PbCu2O3 (space group Pmmn) was studied in PBEsol, where its bulk modulus K equals 57 GPa.
Within N12, MgZnPN₃ (space group Cm) ((2,2) superlattice) is found to have an electron band mass of 0.41 m_0.
Within PBEsol, Sn3Te (space group P4/mmm) (remark: doubtful) is found to have an electronic density of states near the Fermi level (within about 0.4 eV) of 0.476 states/eV per atom.
ordered Fe₃Si₀.₅Ge₀.₅ (space group Pm3̄) ((1,1) superlattice) was studied in r2SCAN, where its bulk modulus K equals 170 GPa.